## pristine (110) surface of rutile TiO2, ordered monolayer of the thiol C2H6S (R-SH → RS* + H*, R = ethyl, H* on a surface anion), areal density 3.49 nm⁻², 2-molecule supercell
optB88-vdW on rev-vdW-DF2 geometries results
remark: not checked against measurements; sensitive to the slab's thickness; protons moved, so the layer isn't quite the equation's product
reaction energy per molecule relative to the uncoated surface and gas-phase molecules (negative = favorable): -1.15 eV

## hydroxylated wurtzite ZnO(10-10) with 3.0 terminal OH, 3.0 bridging OH and 3.0 H2O per nm², O atom (in C5HF6O2; bonded to C, and to Zn of the surface) of reacted hexafluoroacetylacetone (enol) (split into C5HF6O2 (on Zn) and H (on O)), surface coverage 0.75 nm⁻²
r2SCAN ΔSCF on r2SCAN+rVV10 geometries results
remark: not checked against measurements; other products may be lower
ΔEB(O 1s) vs. O bonded to C in gas-phase Hhfac: -2.27 eV
initial-state part of the O 1s shift (relative to O bonded to C in gaseous Hhfac): -0.84 eV
core-hole screening contribution to the O 1s shift relative to O bonded to C in gaseous 1,1,1,5,5,5-hexafluoropentane-2,4-dione: -1.43 eV